First-principles data

We ran DFT-HSE06 on Pd3RuGe4 [Pm, No. 6] and found that its density of states within about 0.4 eV of the Fermi level is 0.227 states/eV per atom. When a Zn_Mn center in MnCrAs [P4/nmm, No. 129] (substituted fraction x = 1/8) is calculated with optB86b-vdW, the density of states within about 0.4 eV of the Fermi level is 0.879 states/eV per atom, the spin polarisation near the Fermi level is -1.06 %, the net spin moment of the cell is 1.745 μB and the largest spin moment on one atom is 2.751 μB. When a neutral V_Pd center (site 4 of 5) in InPd14Mg [P4/mmm, No. 123] (simulation box of 32 atoms) is calculated with DFT-HSE06, the density of states within about 0.4 eV of the Fermi level is 0.728 states/eV per atom. When Pt4Fe [I4/m, No. 87] is calculated with DFT-r2SCAN, the density of states within about 0.4 eV of the Fermi level is 0.950 states/eV per atom, the spin polarisation near the Fermi level is -30.10 %, the shear modulus (Hill average) is 76.79 GPa, the Young's modulus (Hill average) is 208.7 GPa, the elastic constant C11 is 339.2 GPa and the elastic constant C12 is 193.2 GPa.